Computed values

| formula | symmetry | theory | remark | result |
|---|---|---|---|---|
| Ce$_2$ONCl | No. 156 | DFT-r2SCAN | - | formation energy per atom -2.71 eV per atom |
| BaCu2Al | P63/mmc | DFT-r2SCAN | - | single-crystal elastic constant C11 124 GPa; single-crystal elastic constant C12 43.4 GPa; single-crystal elastic constant C13 17.6 GPa; single-crystal elastic constant C33 91.8 GPa; single-crystal elastic constant C44 8.2 GPa |
| Ta$_4$Ru$_5$In | No. 123 | DFT-r2SCAN | - | average volume per atom 15.9 A^3/atom |
| Cs$_3$RbMn$_2$I$_8$ | No. 164 | r2SCAN+U+rVV10 | - | average Bader volume of Cs 45.5 Å^3; average Bader volume of Rb 26.8 Å^3; average Bader volume of Mn 16.3 Å^3; average Bader volume of I 60.6 Å^3 |
| La5Pd2Ge5 | C2/m | DFT-r2SCAN | - | spectral reflectance R(λ) at 450 nm 47 %; spectral reflectance R(λ) at 550 nm 45 %; spectral reflectance R(λ) at 633 nm 46 %; spectral reflectance R(λ) at 650 nm 47 % |
| YCu$_3$(OH)$_6$Cl$_3$ | No. 164 | DFT-r2SCAN | - | bulk modulus B$_0$ 66 GPa |
| FeSCl$_7$ | No. 14 | r2SCAN+U+rVV10 | - | average volume per atom 27.9 A^3/atom |
| LaAg$_2$In$_2$ | No. 139 | DFT-r2SCAN | - | formation energy per atom -0.38 eV per atom |
| Zr$_3$Pd$_4$As$_4$ | No. 6 | DFT-r2SCAN | - | single-crystal elastic constant C11 177 GPa; single-crystal elastic constant C12 101 GPa; single-crystal elastic constant C13 88.7 GPa; single-crystal elastic constant C22 200 GPa; single-crystal elastic constant C23 109 GPa; single-crystal elastic constant C33 243 GPa |
| Ce$_5$Ta$_2$O$_{12}$ | No. 12 | r2SCAN+U | - | Ce spin moment magnitude (with SOC) 0.93 Bohr magnetons; Ta spin moment magnitude (with SOC) 0.16 Bohr magnetons |
| Pr$_2$(HPO$_3$)$_3$·H$_2$O | No. 14 | DFT-r2SCAN | - | conduction-band effective mass 9.20 m_e |
| Ca3PbTe4 | Pmmm | r2SCAN+rVV10 | - | electron DOS mass m$_{de}$ 0.89 m_e; CB effective density of states at room temperature 2.1e+19 cm^-3; energy difference between the first and second conduction bands 0.39 eV; hole effective mass m$_p$* 0.22 m_e; valence-band density-of-states effective mass 0.75 m_e; N$_v$ at room temperature 1.6e+19 cm^-3 |
| BaSr3Ag4 | Im-3m | DFT-r2SCAN | - | average Bader volume of Ba 28.7 Å^3; average Bader volume of Sr 21.8 Å^3; average Bader volume of Ag 37.7 Å^3 |
| Ba$_8$Au$_2$P | No. 12 | DFT-r2SCAN | - | formation energy per atom -0.55 eV per atom |
| Tl$_3$AsSeS$_3$ | No. 173 | r2SCAN+rVV10 | - | E$_{hull}$ 40 meV atom⁻¹; cohesive energy per atom 3.08 eV per atom; D$_{calc}$ 6.09 g/cm^3; formation energy E$_f$ calculated with spin–orbit coupling (SOC) -0.273 eV per atom |
| SrNi$_4$Ga$_2$ | No. 140 | DFT-r2SCAN | - | worst-axis ρ$_{0λ}$ 20.0 ×10⁻¹⁶ Ω m² |
| Sr$_2$Au$_4$Ge$_3$Sb | No. 115 | DFT-r2SCAN | - | number of 5d electrons per gold atom in filled states 9.6; occupied Au 5d band center relative to the Fermi level -5.05 eV; number of 4s electrons per germanium atom in filled states 1.7; occupied Ge 4s band center relative to the Fermi level -8.47 eV; number of 4p electrons per germanium atom in filled states 3.2; occupied Ge 4p band center relative to the Fermi level -3.21 eV |
| Ti$_3$IrS$_8$ | No. 166 | r2SCAN+rVV10 | - | formation energy per atom -1.18 eV per atom |
| La4S3 | R-3m | DFT-HSE06 | - | calculated energy band gap 0.00 eV |
| Ag$_2$CuZnF$_6$ | No. 14 | DFT-r2SCAN | - | single-crystal elastic constant C46 -1.4 GPa |
| CaLaCu$_2$Ge$_4$ | No. 38 | DFT-r2SCAN | - | interband ε$_2$ at 3 eV 14; interband ε$_2$ at 5 eV 8.1 |
| Sc$_3$IrGaAl$_2$Ge$_2$ | No. 38 | DFT-r2SCAN | - | L* value 75; CIELAB a* 1; b* coordinate in CIELAB colour space 0.00; C* value in CIELAB color space 1 |
| ScMg$_4$Pd$_5$ | No. 123 | DFT-r2SCAN | metallic, and in good metals electrons carry most of the heat | K/G 3.37; longitudinal acoustic velocity 4.62 km/s; shear wave velocity 2.13 km/s; average sound velocity 2.40 km/s; Debye temperature θ$_D$ 283 K; glass limit of κ$_{lat}$ 0.77 W m⁻¹ K⁻¹ |
| VTe | No. 129 | r2SCAN+rVV10 | - | hole effective mass m$_h$* in the (001) plane 0.61 m_e; c-axis hole effective mass 0.25 m_e |